Computed values

When SrB6 (strontium boride) (#221) (-1.6% [110] uniaxial strain) is calculated with PBEsol, the ρ_calc is 3.505 g/cm³, the mean nearest-neighbor separation is 1.878 angstrom, the minimum first-shell distance around B is 1.684 angstrom, the distance from B to its farthest first-shell neighbor is 1.757 angstrom and the mean strain normal to the load axis is 0.431 %. In the lab, unstrained SrB6 (Pm-3m) shows a density of 3.42 g/cm³ (X-ray density). When Al2O6PbZr (#155) is calculated with PBE, the ρ_calc is 6.891 g/cm³, the mean nearest-neighbor separation is 1.992 angstrom, the lattice parameter along the a axis is 5.349 angstrom, the cell parameter along the c axis is 13.08 angstrom and the Pb-site bond length averaged over the 12 nearest neighbours is 2.707 angstrom.